Q: What does RPBE//r2SCAN+rVV10 give for the reaction O-H* + Ge(OEt)4 → O-Ge(OEt)3* + EtOH (first ligand exchange) on low-cristobalite SiO2(101) carrying 4.9 single (Q³) SiOH groups per 100 Å² (1.63 nm² cell) (remark: r2SCAN+rVV10 missed its lab check on barriers)?
A: The activation energy from the adsorbed state is 1.28 eV and the transition state energy E_TS referenced to the non-interacting reactants is 1.25 eV.

Q: What does G0W0@ωB97X-D3(BJ)//ωB97X-D3(BJ) give for gaseous Cu(nacnac)(OH2) (name: aqua(N,N'-dimethyl-2,4-pentanediiminato)copper) (remark: not checked against measurements)?
A: The vertical ionization energy from occupied level 19 (counted from the HOMO, degenerate levels as one) is 15.7 eV, the vertical ionization energy from occupied level 20 (counted from the HOMO, degenerate levels as one) is 15.9 eV, the vertical ionization energy from occupied level 21 (counted from the HOMO, degenerate levels as one) is 16.4 eV, the vertical ionization energy from occupied level 22 (counted from the HOMO, degenerate levels as one) is 17.7 eV, the vertical ionization energy from occupied level 23 (counted from the HOMO, degenerate levels as one) is 20.0 eV and the vertical ionization energy from occupied level 24 (counted from the HOMO, degenerate levels as one) is 20.6 eV.

Task: estimate the ωB97M-V//ωB97X-D3(BJ) result for an intermediate of the proton-transfer (protolysis) reaction MoO(NH2)3Cl + NH3 → MoO(NH2)4 + HCl in the gas phase (singlet, whose only reacting bonds are the old H-N and the new Mo-N, off the path) (remark: not checked against measurements).
Answer: enthalpy at 298 K with respect to the infinitely separated reactants 23.7 kJ/mol

Task: estimate the r2SCAN+rVV10 result for the reaction Si-CH3 + H2S → Si-SH + CH4 of one molecule with one Si-CH3 bond in Si22C22O33H66 model of organosilicate glass (SiCOH) with a methyl-to-silicon ratio of 1 (at one 1.85 Å bond picked as typical, with the attacked Si bonded to 3 O and 1 C, and the leaving C to 3 H and 1 Si at angles of 110°, 111° and 112° to the bond) (remark: not checked against measurements; the glass is a bond-switching model).
Answer: energy of the molecular precursor state relative to the gas-phase molecule plus the empty glass -0.43 eV

Task: estimate the r2SCAN ΔSCF result for Cl on Se's site next to Ta on W's site in 2H-WSe2 in P63/mmc (2H polytype, at the measured lattice, charge 0, atom: Cl with 2 W at 2.47 Å and 1 Ta at 2.50 Å, part of the defect) (remark: such values missed their lab check, which had only other elements).
Answer: ΔE_B(Cl 2p) relative to Cl_Se (q = +1) -0.51 eV, initial-state term of ΔE_B(Cl 2p) (reference: Cl on the Se site, defect charge +1) -0.58 eV and core-hole screening contribution to the Cl 2p binding-energy shift with respect to substitutional Cl_Se with charge +1 0.07 eV

Task: estimate the r2SCAN result for the N_C-V_C complex in 3C-silicon carbide in F-43m (3C polytype, charge -1, Cs symmetry).
Answer: mean N–Si distance (defect N to 3 Si neighbours) 1.796 Å and total spin magnetic moment 0 μB

Q: What does r2SCAN on r2SCAN+rVV10 geometries give for the adsorbed product of the step Ti(OiPr)4 → Ti(OiPr)3* + OiPr* on pristine TiN(100) (coverage 0.86 per nm²) (remark: not fully relaxed in its magnetic state; the product may have lower forms)?
A: The Φ (with adsorbate) is 2.00 eV.

Q: What does PBEsol on r2SCAN geometries give for migration of the tin interstitial in VN (vanadium mononitride) in P-6m2 (remark: not checked against measurements)?
A: The migration barrier within the (001) plane is 2.14 eV and the solution energy at the highest saddle point, relative to bulk Sn is 17.96 eV.

Q: What does r2SCAN give for an O atom (bonded to 4 In; 2.61 Å from the defect) at interstitial H (charge -1; as H on metal; nearest metals In at 2.1 Å, In at 2.2 Å, In at 2.4 Å, In at 2.5 Å and In at 3.2 Å) in amorphous-phase In2O3 (remark: not checked against measurements; a learned potential made the glass; usually not the lowest form at this charge; includes a lasting rearrangement of the glass; without the cell's charged background, about 0.2 eV higher per unit of positive charge; with the core hole its sign may differ)?
A: The O 1s binding energy shift in the initial-state approximation, relative to the O mean in the pristine film is 0.50 eV and the initial-state O 1s core-level binding energy shift relative to the same atom in the defect-free structure is -0.11 eV.

Q: What does RPBE//rev-vdW-DF2 give for I adatom on Ni/Si-terminated NiSi(111) pre-dosed with CO at 8.6 nm⁻² (1.16 nm² cell) (remark: the same calculation in rev-vdW-DF2 missed its lab check on clean surfaces; the surface itself rearranges; the layer rearranges into a higher form than its reference, and a lower one may exist)?
A: The ΔE_ads (negative for stable adsorption) is -1.55 eV and the change in adsorption energy relative to the clean surface (positive = weaker binding) is 0.78 eV.

Q: What does LDA give for polar orthorhombic (Pca21) HfO2 with N on 1.56% of the anion sites and H on 1.56% of the anion sites (stress-free, Hf32O62NH cell, lowest unconstrained path found for polarization reversal in 32 formula units) (remark: not checked against measurements)?
A: The activation barrier for ferroelectric switching is 54.2 meV per formula unit.

Q: What does HISS + one-dimensional multiphonon theory with HSE06 coupling give for interstitial C in monoclinic ZrO2 in P21/c (net spin 1 μB at charge -1 and 0 μB at charge -2, in a metastable form at charge -1) (remark: one charge is never the lowest (negative U); depends on where the coupling is taken; such values missed their lab check badly, and real capture can be far faster)?
A: The electron-capture cross section of the -1 charge state at 300 K, direct multiphonon process is 4.3e-19 cm².